DFT results

At the LDA level, Ti<sub>3</sub>InC (Cmmm) (on the lattice of Ti3InN) shows an average DOS within approximately ±0.2 eV of the Fermi level of 0.524 states/eV per atom. According to SevenNet-l3i5 (machine-learned potential), NbV<sub>2</sub> (Fd-3m) has an enthalpy of formation of -0.04 eV/atom. According to GGA-PBEsol, K<sub>2</sub>TlInI<sub>4</sub> (P2/m) (remark: doubtful) has a harmonic mean of the directional hole effective masses of 1.280 m₀. At the HSE level, CuAuCdGeS<sub>3</sub>Te (P1) (at 1 GPa) shows a lowest ω<sub>opt</sub>(Γ) (< 0 if imaginary) of 16.41 cm-1.